First-principles data

Within MS-PBEl, triclinic SnGe$_3$RuP$_4$ (space group P1, No. 1) (remark: doubtful: it includes the strain energy of another functional's geometry) is found to have an E$_{mix}$ (ref. Ge$_4$RuP$_4$ and Sn$_4$RuP$_4$, both P1) of 38.29 meV/atom.

triclinic Sn$_2$Ge$_2$RuP$_4$ (space group P1, No. 1) was studied in DFT-LDA (remark: doubtful: it includes the strain energy of another functional's geometry), where its E$_{mix}$ (ref. Ge$_4$RuP$_4$ and Sn$_4$RuP$_4$, both P1) equals 34.15 meV/atom.

Within PBEsol0, triclinic Sn$_3$GeRuP$_4$ (space group P1, No. 1) (remark: doubtful: it includes the strain energy of another functional's geometry) is found to have an E$_{mix}$ (ref. Ge$_4$RuP$_4$ and Sn$_4$RuP$_4$, both P1) of 26.29 meV/atom.